r²SCAN gives HfMo2N3 [P-6m2] (-1.2% biaxial strain in the (0001) plane) a density of states N(E) averaged over approximately E_F ± 0.4 eV of 0.382 states/eV per atom, an E(ε) − E(0) of 5.745 meV per atom and a mean biaxial stress (tension positive) of -7.100 GPa. TPSS gives Mo3Sb7 [Im-3m] (+0.5% uniaxial strain along [111]) a density of states N(E) averaged over approximately E_F ± 0.4 eV of 0.835 states/eV per atom. GGA-PBEsol gives PtCu3Al8 [C222] (+1.5% biaxial strain in the (001) plane, other dimensions held) a density of states N(E) averaged over approximately E_F ± 0.4 eV of 0.388 states/eV per atom, an E(ε) − E(0) of 5.238 meV per atom and a mean biaxial stress (tension positive) of 3.659 GPa. LAK gives ZrTi5N6 [C2/m] (+2% biaxial strain in the (001) plane, other dimensions held) a density of states N(E) averaged over approximately E_F ± 0.4 eV of 0.434 states/eV per atom. SCAN gives WTi2VO8 [C222] (+3.6% uniaxial strain along [010]) a density of states N(E) averaged over approximately E_F ± 0.4 eV of 0.379 states/eV per atom, an electron spin polarization in an energy window around E_F of 69.57 % and a highest spin moment of any atom of 1.970 μ_B. GGA-PBEsol gives ordered Pd2Ge0.5Si0.5 [Pmc2_1] a density of states N(E) averaged over approximately E_F ± 0.4 eV of 0.208 states/eV per atom. GGA-PBE gives CoNi4Si10 [I4/mmm] (+2% biaxial strain in the (001) plane, other dimensions held) a density of states N(E) averaged over approximately E_F ± 0.4 eV of 0.269 states/eV per atom, an E(ε) − E(0) of 10.02 meV per atom and a mean biaxial stress (tension positive) of 5.882 GPa. GGA-PBEsol gives MoSiC2 [P3m1] (at 8 GPa) a density of states N(E) averaged over approximately E_F ± 0.4 eV of 0.384 states/eV per atom. LDA gives Ag2CuO3 [C2/c] (+4.5% uniaxial strain along [100], other dimensions held) a density of states N(E) averaged over approximately E_F ± 0.4 eV of 0.524 states/eV per atom. r²SCAN gives Ir2NiRhAl8 [C222] a density of states N(E) averaged over approximately E_F ± 0.4 eV of 0.393 states/eV per atom. PBE+D3(BJ) gives TaW3S8 [Cm] (-1% biaxial strain in the (100) plane) (remark: doubtful) a density of states N(E) averaged over approximately E_F ± 0.4 eV of 0.236 states/eV per atom. GGA-PBE predicts that NbPtS2Se2 [Imm2] has a density of states N(E) averaged over approximately E_F ± 0.4 eV of 0.454 states/eV per atom.